Calculated properties

## Cs$_{4}$BeBi$_{2}$ in R$\bar{3}$m
r2SCAN results
r2SCAN band gap without spin-orbit coupling: 1.11 eV